* elementary step *Al(CH3)3 + *MoF6 → *Al(CH3)3F + *MoF5 on the Mo(111) surface: harmonic transition-state theory on RPBE//rev-vdW-DF2 (remark: the path may rise further; only an estimate, as no saddle converged; further bonds break past the saddle) common logarithm of the rate constant of the back reaction in s⁻¹ per site, at 300 °C and unit coverages 3.1
* the reaction Si3H8* → SiH3SiHSiH3* + H* on Si-terminated tetragonal WSi2(112) precovered with 9.6 Si per nm², 1.24 nm² cell: harmonic transition-state theory on r²SCAN+rVV10//rev-vdW-DF2 (remark: the same calculation in rev-vdW-DF2 missed its lab check on clean surfaces' barriers; the surface itself rearranges) common logarithm of the rate constant of the back reaction in s⁻¹ per site, at 300 °C and unit coverages -1.6
* the reaction C6H6* → cyclo[CCHCHCHCHCH]* + H* on Ru/Si-terminated CsCl-type RuSi(110) precovered with 14.4 Si per nm², 0.97 nm² cell: harmonic transition-state theory on rev-vdW-DF2 (remark: this method missed its lab check on clean surfaces' barriers; the surface itself rearranges) common logarithm of the rate constant of the back reaction in s⁻¹ per site, at 300 °C and unit coverages 1.2
* Si2H6(a) → SiH3SiH2(a) + H(a) on the Ru(10-15) surface with a preadsorbed silicon density of 5.9 atoms/nm², 1.35 nm² surface supercell: harmonic transition-state theory on optB88-vdW//rev-vdW-DF2 (remark: the same calculation in rev-vdW-DF2 missed its lab check on clean surfaces' barriers; an adsorbate has partly split) common logarithm of the rate constant of the back reaction in s⁻¹ per site, at 300 °C and unit coverages 5.0
* surface reaction NiCl2* + Si* ⟶ NiCl* + SiCl* over Si-terminated NiSi2(111) with 15.6 nm⁻² of preadsorbed Si, 1.15 nm² surface supercell: harmonic transition-state theory on rev-vdW-DF2 (remark: this method missed its lab check on clean surfaces' barriers; an adsorbed state may be short-lived; the surface itself rearranges; a lower path, on which other bonds change too, may exist; the path may rise further; only an estimate, as no saddle converged) common logarithm of the rate constant of the back reaction in s⁻¹ per site, at 300 °C and unit coverages 4.4
* H2* → 2 H* on aluminum-terminated Al3Ta(110) precovered with 10.0 carbon atoms per square nanometre, 1.4 nm² surface supercell: harmonic transition-state theory on RPBE//rev-vdW-DF2 (remark: the surface itself rearranges; the layer rearranges into a lower form than its reference; counts from the reactant's rearranged layer; may include a further rebuilding of the surface; the products may have a lower form, or attract; a lower path may have been missed) common logarithm of the rate constant of the back reaction in s⁻¹ per site, at 300 °C and unit coverages 4.6
* the reaction O2* → 2 O* on Ir(211) precovered with 1.6 (EtCp) per nm², 1.82 nm² cell: harmonic transition-state theory on optB88-vdW//rev-vdW-DF2 (remark: the same calculation in rev-vdW-DF2 missed its lab check on clean surfaces' barriers; no saddle was found on the path; may be too fast, as any rise to the separated fragments isn't counted) common logarithm of the rate constant of the back reaction in s⁻¹ per site, at 300 °C and unit coverages -10.2
* reaction RhO(EtCp)* → Rh(EtCp)* + O* on Rh(100): harmonic transition-state theory on rev-vdW-DF2 (remark: this method missed its lab check on barriers) common logarithm of the rate constant of the back reaction in s⁻¹ per site, at 300 °C and unit coverages 8.8
* reaction AlH3(N(CH3)3)* → AlH2(N(CH3)3)* + H* on Al/Cu-terminated θ-CuAl2(101): harmonic transition-state theory on r²SCAN+rVV10//rev-vdW-DF2 (remark: the same calculation in rev-vdW-DF2 missed its lab check on barriers; the path may not begin at the reactant's pose; it probably has a faster way to split) common logarithm of the rate constant of the back reaction in s⁻¹ per site, at 300 °C and unit coverages 8.2, log10 of the reactive sticking probability at 300 °C 0.0
* cyclo[C(CH3)(NCH3)N(CH3)SiH]* + * → cyclo[C(CH3)(NCH3)N(CH3)Si]* + H* on Ni/Si-terminated NiSi(010), Miller indices referred to axes with b < a < c: harmonic transition-state theory on optB88-vdW//rev-vdW-DF2 (remark: the same calculation in rev-vdW-DF2 missed its lab check on barriers; a bond is so stretched that an adsorbate may be little more than its pieces; only an estimate, as no saddle converged) common logarithm of the rate constant of the back reaction in s⁻¹ per site, at 300 °C and unit coverages 9.6
* the reaction W((CH3)3CN)* → W* + (CH3)3CN* on W(110): harmonic transition-state theory on optB88-vdW//rev-vdW-DF2 (remark: the same calculation in rev-vdW-DF2 missed its lab check on barriers) common logarithm of the rate constant of the back reaction in s⁻¹ per site, at 300 °C and unit coverages 4.1
* the reaction SiCl4* → SiCl3* + Cl* on Si-terminated Mo3Si(110) precovered with 11.8 N per nm², 1.35 nm² cell: harmonic transition-state theory on RPBE//rev-vdW-DF2 (remark: the surface itself rearranges; the layer rearranges into a higher form than its reference, and a lower one may exist; the layer rearranges into a lower form than its reference; the layer has a lower arrangement that the search missed; counts from the reactant's rearranged layer; may include a further rebuilding of the surface) common logarithm of the rate constant of the back reaction in s⁻¹ per site, at 300 °C and unit coverages -6.9